First-principles data

Formula; Space group; Case; Method; Energy difference ΔE with respect to the unstrained lattice [meV/atom]; Mean in-plane stress σ_∥ (positive = tensile) [GPa]
BaCaMgTe3; Cmcm; +3% biaxial strain in the (100) plane, other dimensions held; vdW-DF3-opt2; 10.37; 1.544